First-principles data

GB diffusion of C in bcc Nb (along the Σ5(210)[001] STGB) by RPBE (remark: the same calculation in r2SCAN missed its lab check) -> ΔE$_{seg}$ (reference: most stable solute site in bulk Nb, negative = segregation favored) -0.74 eV